Calculations on SnSc$_{3}$B$_{4}$ (R$\bar{3}$m, rhombohedral) (treated as non-magnetic) with PBE yield a formation energy of -0.75 eV/atom.
With r2SCAN+rVV10, we obtain for PbFe2O4·H2O (Cm) a largest atomic moment of 3.48 μB, a magnetisation of 0.00 T and a lead of parallel spins over the best other order of -429.5 meV per magnetic atom.
Calculations on MnS$_{3}$ (P6$_{3}$/mcm, hexagonal) with PBE yield a calculated band gap of 0.00 eV.
Calculations on Pt$_{2}$IrCo$_{2}$ (P4$_{1}$2$_{1}$2, tetragonal) with r2SCAN yield a volume of 13.5 Å³/atom.